Within r²SCAN, Al5P4As in Imm2 is found to have a hole effective mass (harmonic mean over directions) of 0.450 m0.

Within GGA-PBEsol, TiSiO4 in C2/m (+3% uniaxial strain along [010]) is found to have a hole effective mass (harmonic mean over directions) of 1.986 m0, a strain energy of 8.002 meV per atom and a σ_uniaxial (tensile > 0) of 8.868 GPa.

Within r2SCAN+D3(BJ), corundum-type Ga2O3 is found to have a hole effective mass (harmonic mean over directions) of 1.377 m0.

B3V3N8 in Pm was studied in DFT-LDA (remark: doubtful: the gap is so narrow that the bands may be inverted), where its hole effective mass (harmonic mean over directions) equals 1.079 m0.

Within rev-vdW-DF2, MgSn5O6 in P4mm (+2.25% biaxial strain in the (001) plane) is found to have a hole effective mass (harmonic mean over directions) of 1.508 m0, a strain energy of 8.539 meV per atom and a mean in-plane stress (negative in compression) of 3.418 GPa.

MgZrO3 in I4/mcm was studied in GGA-PBE (remark: doubtful), where its hole effective mass (harmonic mean over directions) equals 0.863 m0.

Within GGA-PBEsol, TiCaK2O4 in Pmm2 (remark: doubtful: the gap is so narrow that the bands may be inverted) is found to have a hole effective mass (harmonic mean over directions) of 1.906 m0.

Li4Hf2SiGeO10 in P-4m2 was studied in GGA-PBEsol (remark: doubtful), where its hole effective mass (harmonic mean over directions) equals 0.872 m0.